First-principles data

We ran r2SCAN+U on tetragonal Ca$_4$VO$_5$ (I4/m) (temperature: 300) and found that its four-phonon contribution to the total scattering of heat-carrying phonons at room temperature (r2SCAN+U) is 10 % and its thermal-conductivity-weighted median phonon mean free path Λ$_{50}$ at room temperature (Boltzmann transport, r2SCAN with Hubbard U) is 74.4 nm.